formula & symmetry & system & method & average DOS within approximately ±0.4 eV of the Fermi level [states/eV per atom] \\
\hline
WRh5 & P-62m & neutral tungsten on the rhodium site (next to 10 Rh and 2 W), 36-atom host supercell & DFT-r2SCAN & 0.941 \\